Computed values

HfTiS2Se2, sheet by GGA-PBE (remark: doubtful) -> electron work function 5.5 eV
IrAl, (110) surface slab, ca. 11 Å thick, outermost aluminum exchanged for gallium by GGA-PBEsol -> electron work function 5.1 eV
TiSi, (010) surface slab, ~9 Å thick by r2SCAN meta-GGA -> electron work function 4.0 eV
MoN, (112̄0) surface slab, ~9 Å thick by r2SCAN meta-GGA -> electron work function 4.3 eV
Ta2WSi6 (space group C222), (001) surface, 19.6 Å film by GGA-PBE -> electron work function 3.9 eV
LuAl₃ (space group P6₃/mmc, hexagonal), (0001)-oriented surface, film thickness 9.2 Å by r2SCAN+rVV10 -> electron work function 4.1 eV
Mg₂Ag (space group I4/mmm, tetragonal), (001)-oriented surface, film thickness 20.2 Å by GGA-PBEsol -> electron work function 3.3 eV
W2MoGeSi5 (space group Cm), (010) surface, 6.8 Å film by r2SCAN meta-GGA -> electron work function 4.3 eV
AlIn3Se4, Zn substituting for In (site 2 of 3) in a sheet, 1 in 9 by GGA-PBEsol -> electron work function 5.4 eV
TaW2 (space group Fmmm), (001) surface, 13.6 Å film by r2SCAN meta-GGA -> electron work function 4.9 eV
Ta₆CN₅ (space group Amm2, orthorhombic), (010)-oriented surface, film thickness 9.1 Å by GGA-PBE -> electron work function 4.6 eV
rock-salt LaTe (space group Fm3̄m, cubic), (001)-oriented surface, film thickness 16.2 Å by GGA-PBE -> electron work function 2.9 eV
ordered In₀.₂₅Ga₀.₇₅Se, Zn_In in a sheet, on 1 of 4 sublattice sites by PBEsol+D3 (remark: doubtful: a missing or small moment may come from starting with too little spin, or none) -> electron work function 5.2 eV
GaAlInN₃ (space group P3m1, trigonal), (112̄0)-oriented surface, film thickness 7.6 Å by GGA-PBEsol -> electron work function 4.6 eV
PdNiGeSi (space group Pmm2, orthorhombic), (110)-oriented surface, film thickness 4.6 Å by GGA-PBEsol -> electron work function 4.8 eV
hexagonal close-packed Tc, (101̄0)-oriented surface, film thickness 11.8 Å by r2SCAN meta-GGA -> electron work function 4.5 eV [lab value: Tc (P63/mmc): work function = 4.58 eV (polycrystal)]